Computed values

| crystal | symmetry | theory | absorption cross section per unit volume of a small sphere in water from 400 to 700 nm [μm²/μm³] | absorption cross section per unit volume of a small sphere in water from 700 to 1350 nm [μm²/μm³] |
|---|---|---|---|---|
| TiAu6Al2 | Fmmm | r2SCAN | 12 | 4.2 |
| Ag4 Ga3 La2 Zn1 | No. 115 | r2SCAN | 27 | 5.3 |